DFT results

Crystal  System  Method  Remark  Thermochemical threshold energy at 0 K [eV]
the gas-phase dissociative electron attachment e⁻ + Ir(iPr-amd)(CO) → Ir(CO) + iPr-amd⁻  iPr-amd: N,N'-diisopropylacetamidinato  PBE0-D3(BJ)//ωB97X-D3(BJ)  not checked against measurements  1.87
process SbOCl₂(g) + e⁻ → SbOCl(g) + Cl⁺(g) + 2e⁻  -  PBE0-D3(BJ)//ωB97X-D3(BJ)  not checked against measurements  14.88